{"formula": "MoH₃Cl₂ + SiH₄ → MoH₄Cl + SiH₃Cl (gas-phase ligand exchange)", "xc": "ωB97X-D3(BJ)", "entropy of activation at 298 K with respect to the free reactants (doublet channel, 1 bar standard state) [J/(mol K)]": -141.3, "zero-point energy correction to the activation enthalpy from separated reactants (doublet pathway) [kJ/mol]": 7.8}
{"formula": "gas-phase protolysis Cu(dmap)2 + CH3OH → Cu(CH3O)(dmap) + Hdmap", "case": "Hdmap: 1-dimethylamino-2-propanol, dmap: 1-dimethylamino-2-propoxide", "xc": "ωB97X-D3(BJ)", "entropy of activation at 298 K with respect to the free reactants (doublet channel, 1 bar standard state) [J/(mol K)]": -176.8, "zero-point energy correction to the activation enthalpy from separated reactants (doublet pathway) [kJ/mol]": -1.2}